Calculated properties

OFR2 run on TiNbMoGa [P4mm], Pb substituting for Ga, 1 in 8 finished: density of states within about 0.4 eV of the Fermi level = 0.528 states/eV per atom
GGA-PBEsol run on Sc4ZnS2 [Cmcm], neutral vacancy on the Zn sublattice (VZn), simulation box of 28 atoms (remark: doubtful: it relaxed to a cell whose proportions differ from the given one's by over 8%) finished: density of states within about 0.4 eV of the Fermi level = 0.729 states/eV per atom
r2SCAN+SOC run on C54 TiSi2, Fe dopant on a Ti site (FeTi), 1/12 substitution finished: density of states within about 0.4 eV of the Fermi level = 0.339 states/eV per atom
GGA-PBEsol run on VSe [P63/mmc], Rh dopant on a vanadium site (Rh_V), 1/18 substitution (remark: not the ground state) finished: density of states within about 0.4 eV of the Fermi level = 0.993 states/eV per atom, spin polarisation near the Fermi level = 45.75 %, net spin moment of the cell = 33.16 μB, largest spin moment on one atom = 1.895 μB
r2SCAN+rVV10 run on La2NiCuSi4 [Amm2], neutral Cu-on-Si antisite defect (CuSi) (site 1 of 4), simulation box of 32 atoms finished: density of states within about 0.4 eV of the Fermi level = 0.357 states/eV per atom
HSE run on Hf5PtZn4 [P4/mmm], In dopant on a Zn site (InZn) (next to 8 Hf, 1 Pt and 5 Zn), 1/16 substitution finished: density of states within about 0.4 eV of the Fermi level = 0.432 states/eV per atom
r²SCAN run on Hf2ZrNi3Ga3 [Amm2] finished: density of states within about 0.4 eV of the Fermi level = 0.378 states/eV per atom, energy of mixing from HfNiGa and ZrNiGa in the P-62m structure = 0.589 meV/atom
GGA-PBEsol run on Zr2NbSe6, 2D sheet (remark: doubtful) finished: density of states within about 0.4 eV of the Fermi level = 0.433 states/eV per atom
r2SCAN+rVV10 run on C11b Cr2Al, Ag dopant on a Cr site (AgCr), 1/18 substitution finished: density of states within about 0.4 eV of the Fermi level = 0.670 states/eV per atom
DFT-LDA run on BaAuZn2Ge [I4mm] finished: density of states within about 0.4 eV of the Fermi level = 0.384 states/eV per atom
GGA-PBEsol run on Mg2Ta2Ir3 [R-3m] finished: density of states within about 0.4 eV of the Fermi level = 0.390 states/eV per atom
r2SCAN+SOC run on ordered TiIn0.5Ga0.5 [P4/mmm], Hf dopant on a Ti site (HfTi), 1/16 substitution finished: density of states within about 0.4 eV of the Fermi level = 0.668 states/eV per atom
HSE run on Co3Ni2Si10 [I4/mmm], Zn dopant on a Si site (ZnSi) (site 1 of 3), 10% Zn-doped finished: density of states within about 0.4 eV of the Fermi level = 0.265 states/eV per atom
GGA-PBEsol run on Hf3Ta2GaC2 [Cm] finished: density of states within about 0.4 eV of the Fermi level = 0.561 states/eV per atom
r2SCAN+rVV10 run on MgSc6Ir5 [C2/m], Rh substituting for Ir (site 1 of 3), 1 in 10 finished: density of states within about 0.4 eV of the Fermi level = 0.341 states/eV per atom
HSE run on HfNbTi2O8 [C222], neutral vacancy on the O sublattice (VO) (next to 1 Hf, 1 Nb and 1 Ti), simulation box of 36 atoms finished: density of states within about 0.4 eV of the Fermi level = 0.104 states/eV per atom, spin polarisation near the Fermi level = 67.09 %, net spin moment of the cell = 2.999 μB, largest spin moment on one atom = 0.577 μB